First-principles data

1. aluminium nitride (AlN) (P6_3mc), vanadium on the aluminum sublattice at a threading mixed dislocation with b = 1/3⟨11-23⟩, 1/3⟨11-23⟩ dislocation on (1-100), line parallel to [0001], energetically preferred core among those found, defect–defect distance along the line 10.0 Å: r²SCAN (remark: not checked against measurements) transition level above the bulk valence band (+2/+1, at the core) 1.74 eV, transition level above the bulk valence band (+1/0, at the core) 2.21 eV, transition level above the bulk valence band (0/-1, at the core) 3.00 eV, transition level above the bulk valence band (+2/+1, in the bulk) 1.16 eV, transition level above the bulk valence band (+1/0, in the bulk) 2.00 eV, transition level above the bulk valence band (0/-1, in the bulk) 4.18 eV
2. elemental silicon (Si) (Fd-3m), interstitial Ta at the Frank partial of vacancy type, Burgers vector 1/3⟨111⟩, line along ⟨110⟩, fault plane (111), core structure: 5/7 ring, with every atom fourfold, one defect per 15.4 Å of line: r²SCAN (remark: not checked against measurements) transition level above the bulk valence band (+1/0, at the core) 0.26 eV, transition level above the bulk valence band (0/-1, at the core) 0.50 eV, transition level above the bulk valence band (+2/+1, in the bulk) 0.13 eV, transition level above the bulk valence band (+1/0, in the bulk) 0.27 eV, transition level above the bulk valence band (0/-1, in the bulk) 0.65 eV
3. SiC (F-43m), interstitial B at the C core of the 90° Shockley partial, Burgers vector 1/6⟨112⟩, line along ⟨110⟩, glide plane (111), core structure: glide set, with the double-period reconstruction, one defect per 12.3 Å of line: r²SCAN (remark: not checked against measurements) transition level above the bulk valence band (+1/-1, at the core) 1.18 eV, transition level above the bulk valence band (+3/+2, in the bulk) 0.91 eV, transition level above the bulk valence band (+2/+1, in the bulk) 1.19 eV
4. carbon (C) (Fd-3m), V_C at the 90° Shockley partial dislocation line, Burgers vector 1/6⟨112⟩, line along ⟨110⟩, glide plane (111), core structure: glide set, with the double-period reconstruction, one defect per 10.1 Å of line: r²SCAN (remark: not checked against measurements) transition level above the bulk valence band (0/-1, at the core) 2.30 eV, transition level above the bulk valence band (-1/-2, at the core) 3.49 eV, transition level above the bulk valence band (+1/0, in the bulk) 0.39 eV, transition level above the bulk valence band (0/-1, in the bulk) 1.81 eV, transition level above the bulk valence band (-1/-2, in the bulk) 4.19 eV
5. gallium monophosphide (GaP) (F-43m), Si substituting for P at the Ga core of the full 60° dislocation, Burgers vector 1/2⟨110⟩, line along ⟨110⟩, glide plane (111), core structure: glide set, with a 5/7 ring and a single period, one defect per 15.4 Å of line: r²SCAN (remark: not checked against measurements) transition level above the bulk valence band (0/-1, in the bulk) 0.08 eV